Simulation summary

thermal ALD of RhSi on Si-terminated MnP-type RhSi(011) (axes b < a < c) from Rh(CH2CHCH2)3, then SiHCl3, then H2 (doses: 10 Pa for 2 s then 100 Pa for 10 s then 100 Pa for 10 s, with 5 s purges) was studied in a mean-field microkinetic model on rev-vdW-DF2 (worse than guessing on published processes) (remark: this model missed its lab check; growth from the precursor alone may be false; the precursor already loosens a ligand as it lands; the model has no sink for the precursor's carbon, so any that stays limits growth; self-limited growth, off the film's composition; the amount may depend on the film's assumed reach), where its net Rh loading per cycle at T = 300 °C equals 3.0 atoms/nm² and its net Si loading per cycle at T = 300 °C equals 1.8 atoms/nm². Within a mean-field microkinetic model on optB88-vdW//rev-vdW-DF2 (worse than guessing on published processes), thermal atomic layer deposition of Rh on Rh(211) using CpRh(CO)2 and HCOOH (doses: 10 Pa for 2 s then 100 Pa for 10 s, with 5 s purges) (remark: this model missed its lab check; every site acts as a step edge in the model; the precursor already loosens a ligand as it lands; the model has no sink for the precursor's carbon, so any that stays limits growth; self-limited growth, with solid C favoured) is found to have a net Rh loading per cycle at T = 300 °C of 0.73 atoms/nm².